Compound & Method & Remark & Result \\
\hline
YSF (0001)/BaMg₂As₂ (0001) heterostructure & r2SCAN+rVV10 with HSE06 band edges & - & valence offset (film less substrate) -2.29 eV; conduction offset (film less substrate) -0.329 eV \\
α-W (110)/SnO₂ (110) & r2SCAN+rVV10 & this method failed a lab check: work of separation & work of separation 2.43 J/m² \\